A W–Al defect pair (W_{Hf}–Al_{Hf}) in monoclinic HfO2 (space group P21/c) (charge -1, spin 1, about C1 symmetry, nucleus: Hf with 7 O at 2.04 to 2.25 Å, 3.45 Å from the atom with the most spin) was studied in PBEsol on HSE06 geometries, where its spin density integrated over the atom's Voronoi cell equals 0.011 electrons.
A Na–Au defect pair (Na_{i}–Au_{Si}) in c-Si (charge +1, spin 1/2, about Cs symmetry, nucleus: Si with 3 Si at 2.33 to 2.36 Å and 1 Au at 2.42 Å, with the most spin, mean of 2 alike) was studied in PBEsol on HSE06 geometries (remark: the ground state is unsure), where its spin density integrated over the atom's Voronoi cell equals 0.130 electrons.
Within HSE06, Bi on Ge's site next to a vacancy of Ge in diamond-cubic Ge (space group Fd-3m) (at the measured lattice, charge -2, spin 1/2, about Cs symmetry, nucleus: Ge with 3 Ge at 2.47 to 2.52 Å, with the most spin, mean of 2 alike) (remark: probably depends on the cell's size; sensitive to the k-mesh) is found to have a spin density integrated over the atom's Voronoi cell of 0.163 electrons, a s-orbital spin population in the atom's PAW sphere of 0.037 electrons and a site-projected net spin of p character (PAW sphere) of 0.068 electrons.
Tc at the Ti position (Tc_{Ti}) in rutile TiO2 (charge -1, spin 1, about D2h symmetry, nucleus: Ti with 6 O at 1.93 to 1.99 Å, 3.58 Å from the atom with the most spin, mean of 4 alike) was studied in DD-PBE0 on HSE06 geometries, where its spin density integrated over the atom's Voronoi cell equals 0.024 electrons.